Simulation summary

KBC$_{7}$ (P6/mmm) was studied in a learned potential, on slabs that it relaxed and DFT didn't, where its area-weighted surface energy of the Wulff shape (MLIP-relaxed slabs, no DFT relaxation) equals 0.65 J m-2, its fractional contribution of the dominant facet family to the Wulff surface area, using MLFF-relaxed rather than DFT-relaxed slabs equals 69 %, its flatness of the Wulff construction from slabs optimized with a machine-learned interatomic potential and not with DFT equals 7.64, its equilibrium morphology elongation (slabs optimised with an ML potential, not with DFT) equals 1 and its sphericity of the equilibrium crystal shape from slabs relaxed with a machine-learning potential rather than DFT equals 0.51.

ScTi$_{2}$Ru$_{4}$Bi (I4/mmm) was studied in DFT-PBEsol, where its density ρ equals 10.15 g/cm³, its energy relative to competing phases equals 134 meV/atom and its D(E$_{F}$) equals 0.12 per eV per atom.